Calculated properties

When the Au_Si defect in β-Si₃N₄ in P6₃/m, hexagonal (total magnetic moment 2 μB for q = +1 and 1 μB for q = 0) is calculated with r²SCAN (remark: the spin is unsure; such values missed their lab check), the effective phonon energy ħΩ in charge state +1, along the +1/0 configuration coordinate is 37 meV, the energy released on relaxing charge state 0 from the equilibrium geometry of charge state +1 to its own is 0.42 eV, the Huang–Rhys factor for lattice relaxation after the charge-state change +1 → 0, evaluated in charge state 0 is 6.5, the effective phonon energy ħΩ in charge state 0, along the +1/0 configuration coordinate is 43 meV and the 0 K emission peak width (FWHM) for capture of a CBM electron by the +1 charge state is 0.45 eV. We ran DD-r2SCAN on the Hᵢ-Sr_Hf associate in monoclinic HfO₂ in P2₁/c, monoclinic (total magnetic moment 0 μB for q = +1 and 1 μB for q = 0) (remark: one charge is never the lowest (negative U); such values missed their lab check) and found that its effective phonon energy ħΩ in charge state +1, along the +1/0 configuration coordinate is 41 meV, its energy released on relaxing charge state 0 from the equilibrium geometry of charge state +1 to its own is 4.40 eV, its Huang–Rhys factor for lattice relaxation after the charge-state change +1 → 0, evaluated in charge state 0 is 150 and its effective phonon energy ħΩ in charge state 0, along the +1/0 configuration coordinate is 29 meV. We ran r²SCAN on the Zn_Ga defect in monoclinic ZnGaInO₄ in P2/m, monoclinic (cation-ordered structure, total magnetic moment 1 μB for q = 0 and 0 μB for q = -1) (remark: such values missed their lab check) and found that its effective phonon energy ħΩ in charge state 0, along the 0/-1 configuration coordinate is 28 meV, its energy released on relaxing charge state -1 from the equilibrium geometry of charge state 0 to its own is 0.44 eV, its Huang–Rhys factor for lattice relaxation after the charge-state change 0 → -1, evaluated in charge state -1 is 9.1, its effective phonon energy ħΩ in charge state -1, along the 0/-1 configuration coordinate is 32 meV and its 0 K emission peak width (FWHM) for capture of a CBM electron by the 0 charge state is 0.38 eV. We ran HISS on the C_Si defect in alpha-quartz SiO₂ in P3₂21, trigonal (total magnetic moment 1 μB for q = +1 and 0 μB for q = 0) (remark: one vibration describes it poorly; such values missed their lab check) and found that its effective phonon energy ħΩ in charge state +1, along the +1/0 configuration coordinate is 29 meV, its Huang–Rhys factor for lattice relaxation after the charge-state change +1 → 0, evaluated in charge state 0 is 41, its effective phonon energy ħΩ in charge state 0, along the +1/0 configuration coordinate is 72 meV and its 0 K emission peak width (FWHM) for capture of a CBM electron by the +1 charge state is 0.55 eV. We ran r²SCAN on the Li_Zr defect in monoclinic ZrO₂ in P2₁/c, monoclinic (total magnetic moment 1 μB for q = 0 and 0 μB for q = -1) (remark: such values missed their lab check) and found that its effective phonon energy ħΩ in charge state 0, along the 0/-1 configuration coordinate is 31 meV, its energy released on relaxing charge state -1 from the equilibrium geometry of charge state 0 to its own is 1.36 eV, its Huang–Rhys factor for lattice relaxation after the charge-state change 0 → -1, evaluated in charge state -1 is 35, its effective phonon energy ħΩ in charge state -1, along the 0/-1 configuration coordinate is 34 meV and its 0 K emission peak width (FWHM) for capture of a CBM electron by the 0 charge state is 0.57 eV.